At the r2SCAN+rVV10 level, a sheet of CuSe (Pmmn) (3 layers) shows a density of states within about 0.2 eV of the Fermi energy of 0.411 states/eV per atom.
According to PBE, a (100)-oriented η2-CuAl surface (C2/m, #12) (13.9 Å thick) has a density of states within about 0.2 eV of the Fermi energy of 0.277 states/eV per atom.
At the SCC-DFTB (tight binding) level, a (0001)-oriented Ag surface (R-3m, #166) (7.0 Å thick) shows a density of states within about 0.2 eV of the Fermi energy of 0.380 states/eV per atom.
According to PBEsol, L12 Fe3Pd (Pm-3m) has a density of states within about 0.2 eV of the Fermi energy of 1.149 states/eV per atom, an average Fermi velocity of 3.049 10⁵ m/s, a spin polarization around the Fermi energy of -72.21 % and a maximum site-projected spin moment of 2.777 μ_B.